We ran GGA-PBE on a Co dopant on a Ni site in LaNi₂P₂ (space group I4/mmm) (site fraction 1/10) and found that its lattice constant a is 4.003 Å, its c lattice constant is 9.686 Å, its doped-site bond distance d_avg, averaged over the 4 nearest neighbours is 2.276 Å and its change in cell volume per atom is -0.023 %.